Calculated properties

Al2Co7NiSc2 [Pm, monoclinic] (two solute atoms far from each other) was studied in PBEsol, where its N(E) within ~0.4 eV of EF equals 1.164 states/eV per atom, its spin polarization near the Fermi level equals -37.58 %, its total spin magnetic moment of the cell equals 10.74 μ_B, its largest atomic spin magnetic moment equals 0.951 μ_B and its energy of the pair relative to the two isolated defects equals -0.025 eV.